Computed values

Within r²SCAN, SrCa4Ag5 (P4/mmm) is found to have a formation energy of -0.27 eV/atom.
Within vdW-DF-cx, Fe6C3N2 (R-3m) (on the lattice of Al6C3N2) is found to have a calculated band gap of 0.00 eV.
Within DFT-LDA, the lanthanum cobalt germanide LaCoGe (P4/nmm) is found to have a near-Fermi-level density of states (DOS, window half-width ≈ 0.2 eV) of 0.602 states/eV per atom, a degree of spin polarisation around EF of 25.08 %, a max. atomic spin moment ms of 0.384 μ_B, a spin-orbit-induced magnetic anisotropy energy (positive for an easy axis) of -0.019 meV atom⁻¹, a magneto-crystalline anisotropy energy (MAE) per volume (positive values favour an easy axis) of -0.158 MJ/m³ and an orbital magnetic moment μL of the most magnetic species of 0.019 μ_B.
Within PBEsol+U+D3(BJ), cesium sodium scandium chloride double perovskite (Fm-3m) (on the lattice of Cs2NaTbCl6) is found to have a bulk elastic modulus of 16 GPa.